Calculated properties

GGA-PBEsol run on HgPb2Sn [Cm, no. 8] finished: average bond length from Pb to its 12 closest atoms = 3.437 Å, average bond length from Hg to its 12 closest atoms = 3.329 Å